- C15 Ir$_{2}$Sr: r2SCAN magnetisation 0.099 T, spin polarisation at Fermi level 4 %
- CuF$_{6}$PbRb$_{2}$ (space group I4/m, no. 87): r2SCAN magnetic moment 0.0 μB per atom
- Co$_{3}$Ni$_{3}$W$_{2}$ (space group R32, no. 155): r2SCAN volume 12 Å³ per atom
- Al$_{4}$Ca$_{2}$SnZn$_{3}$ (space group P$\bar{4}$m2, no. 115): r2SCAN interband ε2 (0.5 eV) 32, interband ε2 (0.75 eV) 25, interband ε2 (1 eV) 26, interband ε2 (1.25 eV) 19, interband ε2 (1.5 eV) 23, interband ε2 (2 eV) 34
- PPtZr$_{2}$ (space group P2$_{1}$/m, no. 11): r2SCAN absorption of a small sphere in water (400 to 700 nm) 12 μm²/μm³, absorption of a small sphere in water (700 to 1350 nm) 6.2 μm²/μm³
- Mg$_{2}$Pd$_{2}$Si$_{3}$ (space group C2/m, no. 12): r2SCAN permittivity at 633 nm (ε1) -0.03, permittivity at 633 nm (ε2) 19
- Au$_{2}$InLa$_{6}$ (space group Immm, no. 71): r2SCAN electrons per atom (filled shells, La 5d) 2.2, band centre from the Fermi level (filled shells, La 5d) -1.39 eV, electrons per atom (filled shells, La 4f) 0.1, band centre from the Fermi level (filled shells, La 4f) -1.31 eV, electrons per atom (filled shells, Au 5d) 9.5, band centre from the Fermi level (filled shells, Au 5d) -5.13 eV
- NaSn5 (space group P-421m): r2SCAN permittivity at 633 nm (ε1) 6.3, permittivity at 633 nm (ε2) 22
- CuHf$_{2}$Mn (space group P4/mmm, no. 123): r2SCAN wavelength (dip in reflectance) 400 nm, reflectance (dip in reflectance) 38 %
- AgNbNi$_{4}$ (space group F$\bar{4}$3m, no. 216): r2SCAN plasma frequency 2.23 eV, rms Fermi velocity 2.25 ×10⁵ m/s, resistivity times mean free path 24.2 ×10⁻¹⁶ Ω m²
- As$_{2}$O$_{7}$Ti (space group P2$_{1}$/c, no. 14): r²SCAN shifted to the HSE06 gap onset of direct absorption at 1 per μm 4.96 eV, calculated onset above band gap 0.19 eV, onset of direct absorption at 10 per μm 5.23 eV, direct absorption at 589 nm 0.00 per μm, efficiency of an ideal solar cell 0.5 μm thick by direct absorption 0.0 %
- B$_{2}$S$_{4}$Sn (space group P2$_{1}$/c, no. 14): r2SCAN electron effective mass 0.79 electron masses
- AlH$_{6}$I$_{3}$N$_{2}$ (space group C2/m, no. 12): r²SCAN with spin–orbit coupling r2SCAN gap with the coupling 2.70 eV
- C$_{14}$H$_{12}$N$_{2}$O (space group P$\bar{1}$, no. 2): HSE06 calculated band gap 3.5 eV
- Li$_{3}$S$_{6}$TiY$_{2}$ (space group C2/m, no. 12): r2SCAN mean Bader basin volume (Li) 3.8 Å³, mean Bader basin volume (Y) 13.9 Å³, mean Bader basin volume (Ti) 10.2 Å³, mean Bader basin volume (S) 30.1 Å³
- tetragonal ordered In$_{0.5}$Ga$_{0.25}$Al$_{0.25}$S (space group I$\bar{4}$, no. 82): r²SCAN+rVV10 quadrupole coupling size (Al) 7.33 MHz, highest NQR line (Al) 2.20 MHz, field gradient Vzz (S) 7.69 ×10²¹ V/m², field gradient's asymmetry (S) 0.53, quadrupole coupling size (S) 12.9 MHz, highest NQR line (S) 6.75 MHz
- C$_{38}$H$_{20}$N$_{4}$O$_{2}$ (space group P$\bar{1}$, no. 2): r²SCAN+rVV10 electrons per atom (filled shells, N 2p) 3.5, band centre from the valence band top (filled shells, N 2p) -3.79 eV
- CrF$_{6}$FrZn (space group Imma, no. 74): r²SCAN+U sizes of spin moments (with spin-orbit coupling, Cr) 2.39 μB
- Cl$_{6}$RbTlU (space group P$\bar{3}$1c, no. 163): HSE06 sizes of the largest moments within atomic spheres (U) 1.88 μB
- Cs2CuBr4 (space group Pnma): r²SCAN+U+rVV10 Curie Weiss temperature -10 K
- CaNi$_{2}$Sn (space group R$\bar{3}$m, no. 166): r2SCAN states at the Fermi level 0.57 per eV per atom
- Pu$_{3}$Rb$_{4}$S$_{8}$Sc (space group R$\bar{3}$m, no. 166): r²SCAN+rVV10 calculated band gap 0.7 eV
- CaCuIn2 (space group Cmcm): r2SCAN states at the Fermi level per eV per atom of its element (Ca 3d) 0.31, states at the Fermi level per eV per atom of its element (Cu 3d) 0.049, states at the Fermi level per eV per atom of its element (In 5s) 0.050, states at the Fermi level per eV per atom of its element (In 5p) 0.27
- Al$_{12}$La$_{2}$Pd$_{7}$ (space group P$\bar{6}$, no. 174): r2SCAN plasma frequency 3.22 eV, rms Fermi velocity 5.11 ×10⁵ m/s, resistivity times mean free path 26.0 ×10⁻¹⁶ Ω m², lowest plasma frequency 1.93 eV, highest plasma frequency 4.87 eV, resistivity times mean free path along best axis 12.2 ×10⁻¹⁶ Ω m²
- Au$_{2}$PdSc$_{4}$Zn (space group R$\bar{3}$m, no. 166): r2SCAN shear modulus 41.9 GPa, Young's modulus 111 GPa, Poisson ratio 0.33, density 8.23 g/cm³, hydrostatic bulk modulus 108 GPa, universal anisotropy index 0.41
- BaLa2Ga6 (space group P6/mmm): r2SCAN states at the Fermi level per eV per atom of its element (Ba 5d) 0.72, states at the Fermi level per eV per atom of its element (La 5d) 1.05, states at the Fermi level per eV per atom of its element (La 4f) 0.082, states at the Fermi level per eV per atom of its element (Ga 4s) 0.012, states at the Fermi level per eV per atom of its element (Ga 4p) 0.34
- Zr4GaC3 (space group P63/mmc): r2SCAN field gradient Vzz (Ga) -16.7 ×10²¹ V/m², field gradient's asymmetry (Ga) 0.00, quadrupole coupling size (Ga) 69.1 MHz, highest NQR line (Ga) 34.6 MHz
- Ge$_{2}$MgRh$_{2}$Y (space group P$\bar{3}$m1, no. 164): r2SCAN shear modulus 57.6 GPa, Young's modulus 148 GPa, Poisson ratio 0.29, density 7.37 g/cm³, hydrostatic bulk modulus 114 GPa, universal anisotropy index 1.2
- Ag6NbCl12 (space group R-3): r²SCAN+rVV10 electrons per atom (filled shells, Ag 4d) 9.8, band centre from the Fermi level (filled shells, Ag 4d) -2.20 eV, electrons per atom (filled shells, Nb 4d) 3.5, electrons per atom (filled shells, Cl 3p) 5.4, band centre from the Fermi level (filled shells, Cl 3p) -3.04 eV
- KTi2Cl6 (space group C2/m): r²SCAN+U+rVV10 nearest neighbours (Ti–Cl) 2.46 Å, nearest neighbours (K–Cl) 3.06 Å
- F$_{6}$Sr$_{2}$Zn (space group P2$_{1}$/c, no. 14): r2SCAN distance to the next valence band 0.00 eV
- C$_{17}$H$_{11}$N$_{3}$ (space group P$\bar{1}$, no. 2): r²SCAN+rVV10 mean Bader basin volume (C) 10.1 Å³, mean Bader basin volume (H) 6.8 Å³, mean Bader basin volume (N) 15.8 Å³